Calculated properties

amorphous In-Ga oxide (In:Ga = 1:1), In atom (bonded to 5 O; 2.57 Å from the defect) at interstitial H (charge -1; as a hydroxyl; nearest metals Ga at 2.5 Å, In at 2.6 Å, Ga at 2.8 Å, In at 3.2 Å and In at 3.3 Å) by HSE06 on r2SCAN geometries (remark: such values missed their lab check, which had only other elements; a learned potential made the glass; metals trap two of the electrons, and in HSE06 such forms are almost never as stable as charge +1) → indium-115 quadrupolar coupling C_Q -153 MHz
clean Si(001)-2×1, with its top layer of Ge, reaction Si2H6(g) → Si2H5* + H* (dissociative adsorption) at the two atoms of one dimer (bare Ge and bare Ge), 2.36 nm² cell by transition-state theory on RPBE//r2SCAN+rVV10 (remark: r2SCAN+rVV10 missed its lab check on barriers) → log10(rate/s⁻¹) per free site from the gas at 1 Torr, 400 °C -4.2, log10(rate/s⁻¹) per free site from the gas at 1 Torr, 600 °C -2.8, log10(rate/s⁻¹) per free site from the gas at 1 Torr, 800 °C -1.9, log10(rate/s⁻¹) per free site from the gas at 1 Torr, 1000 °C -1.2
polar orthorhombic HfO2 (space group 29) with cation-site Dy at 18.8% and compensating O vacancies on 4.69% of the O sublattice, unstressed, disorder represented by a single Hf26Dy6O61 quasirandom cell by r2SCAN+rVV10 (remark: not checked against measurements; the polar phase is strongly distorted) → average high-frequency dielectric constant ε_∞ 4.57
cubic Y2O3 in Ia-3, Si on O's site by r2SCAN with HSE06 band edges (remark: an unsure finite-size correction; a charge may not be stable; the host's gap may be too narrow; the carriers probably lie mostly on the host's atoms) → ε(5+/4+) − E_v 2.08 eV, E_c − ε(5+/4+) 3.57 eV
LaScO3 perovskite, 0% biaxial strain in the (111) film plane, Pnma symmetry by DFT-PBEsol (remark: not checked against measurements; functionals give different space groups) → energy of the strained cell relative to the stress-free cell 4.4 meV per formula unit, mean in-plane stress (positive for tension) 1.1 GPa
step in which adsorbed CH3C(O)O and adsorbed O react to give adsorbed CH2C(O)O and adsorbed OH on Mo(321) by r2SCAN+rVV10//rev-vdW-DF2 (remark: the same calculation in rev-vdW-DF2 missed its lab check) → barrier height from the separately adsorbed reactants 1.23 eV
AlB2-type VB2 in P6/mmm, r2SCAN structure by DFT-r2SCAN → v_F (Fermi-surface average) 5.63 ×10⁵ m/s
hydroxylated monoclinic HfO2(-111), with 2.3 terminal OH and 2.3 bridging OH per nm², C atom (bonded to O and 2 C, and to O of the surface) of intact adsorbed acetone, coverage 0.76 per nm² by r2SCAN ΔSCF on r2SCAN+rVV10 geometries (remark: its lab check passed, but had no case like this; a bond of the surface opens) → BE(C 1s) relative to E_vac of the surface prior to adsorption (single-line experimental calibration) 293.18 eV
SiO2(101) (α-cristobalite, 4.9 single Si-OH/nm²), ordered monolayer of the silanetriol C12H28O3Si (O-H* + R-Si(OH)3 → O-Si(OH)2R* + H2O, R = dodecyl) by r2SCAN+rVV10 on rev-vdW-DF2 geometries (remark: this kind of calculation missed its lab check; the silanes aren't cross-linked) → most favorable packing density by energy per molecule (2.45 or 4.9) 4.90 molecules/nm²
amorphous InGaZnO4 (cooled at 3 K/ps), O atom (bonded to 2 In, 1 Ga and 1 Zn; to 1 In, 1 Ga and 1 Zn without the defect; 3.27 Å from the defect) at interstitial H (charge +1; as a hydroxyl; nearest metals Zn at 2.4 Å, In at 2.7 Å, Zn at 2.9 Å, Ga at 3.0 Å and Zn at 3.0 Å) by HSE06 on r2SCAN geometries (remark: such values missed their lab check; a learned potential made the glass; includes a lasting rearrangement of the glass) → ¹⁷O NMR quadrupolar coupling parameter C_Q 3.89 MHz
Si in #227, ordered C-for-Si substitution (1 per 32 Si sites), charge-neutral Si31C cell with I-43m symmetry, sheared on the (111) plane in the [11-2] direction, remaining stresses relaxed to zero by DFT-r2SCAN (remark: on a k-mesh that may miss the band edges) → theoretical E_g at a shear strain of 0% (highest filled to lowest empty state, 0 if the solute contributes carriers) 0.72 eV, theoretical E_g at a shear strain of 1.4% (highest filled to lowest empty state, 0 if the solute contributes carriers) 0.59 eV, theoretical E_g at a shear strain of 3.5% (highest filled to lowest empty state, 0 if the solute contributes carriers) 0.39 eV, theoretical E_g at a shear strain of 7% (highest filled to lowest empty state, 0 if the solute contributes carriers) 0.00 eV, theoretical E_g at a shear strain of 10.5% (highest filled to lowest empty state, 0 if the solute contributes carriers) 0.00 eV, theoretical E_g at a shear strain of 14% (highest filled to lowest empty state, 0 if the solute contributes carriers) 0.00 eV
gaseous Ta(O)H, name: hydridooxotantalum by ωB97M-V//ωB97X-D3(BJ) (remark: the singlet is spin-contaminated, so the true gap may differ much; a ground state's spin is unsure) → singlet–triplet electronic energy gap (E_S − E_T) 0.02 eV